Calculated properties

* K2AgOBr [P4/mmm]: PBEsol (remark: without LO-TO splitting) highest optical phonon frequency at Γ 627 cm^-1
* VClBr3 [Pmn2_1], at 1 GPa: LDA+U magnetization M 0.20 μB per atom
* Li2GeF6 [P-31m]: r2SCAN static dielectric constant 6.8
* CdHgSTe [R3m]: HISS calculated band gap 0.24 eV
* Hf2ZrVN4 [Pmmm]: PBEsol magnetization M 0.14 μB per atom
* CsNaMgO2 [C2/c]: r2SCAN orientationally averaged electronic relative permittivity ε_r,∞ 3.174, isotropically averaged refractive index n(λ → ∞) 1.782
* V4FeMo3 [Fmmm]: PBEsol average DOS within approximately ±0.2 eV of the Fermi level 0.744 states/eV per atom, isotropic shear modulus μ (Hill approximation) 94.39 GPa, modulus of elasticity (Hill average) 250.7 GPa, Poisson's ratio ν_H in the Hill approximation 0.328, aggregate compressional wave velocity V_P 6.598 km s⁻¹, transverse wave speed c_T in a polycrystalline solid 3.338 km s⁻¹
* ordered CuIn0.5Ga0.5Te2 [I-4]: PBEsol (remark: without LO-TO splitting) highest optical phonon frequency at Γ 195 cm^-1
* TiZrNi2 [Amm2], on the lattice of ScZrNi2: HSE06 calculated band gap 0.00 eV
* ordered HfSn0.5Ge0.5O4 [Cmm2]: PBEsol effective mass of electrons 0.41 m_0
* ZrTaNb [I4mm]: r²SCAN-L average volume per atom 19.8 A^3/atom
* Ag5BiF8 [C2/m]: WC average volume per atom 15.8 A^3/atom